Simulation summary

When the gas-phase oxidative addition Rh(MeCp) + SiH2Cl2 → RhH(SiHCl2)(MeCp) is calculated with ωB97X-D3(BJ), the net atomic charge of Rh in the product from Hirshfeld population analysis is 0.18 e.
When the Ti_In-H complex near the amorphous Al2O3/bixbyite In2O3(001) interface (depth into In2O3 (bixbyite) from interface 1: 3.7 Å) is calculated with r²SCAN (remark: one site in one model; not checked against measurements), the energy gained by binding a free H atom with the Fermi level at the top of the valence band of bixbyite In2O3 is 3.89 eV, the binding energy relative to an isolated H atom with the Fermi level at midgap of bixbyite In2O3 (positive = bound) is 3.05 eV and the H binding energy Eb (free-atom reference, positive if bound, EF at the bixbyite In2O3 CBM) is 2.22 eV.
When gaseous W(CO)3(PH3) (name: tricarbonyl(phosphine)tungsten) is calculated with PBE0-D3(BJ)//ωB97X-D3(BJ) (remark: not checked against measurements), the vertical IP is 7.70 eV, the AIE is 7.56 eV, the electron affinity at the fixed neutral geometry is 1.42 eV, the adiabatic electron affinity EA_ad is 1.56 eV and the vertical photodetachment energy of the anion is 1.62 eV.
We ran RPBE on r²SCAN geometries on sodium diffusion via vacancies in pentatitanium trisilicide (P6_3/mcm, hexagonal) (Ti-site substitutional–vacancy pair, vacancy also on the Ti site) (remark: not checked against measurements; activation energies built on it missed their lab check) and found that its activation energy for migration in the [001] direction is 2.58 eV, its upper bound on the 3D migration barrier is 3.16 eV and its energy of the highest solute–vacancy exchange transition state above the lowest-energy solute–vacancy pair is 1.08 eV.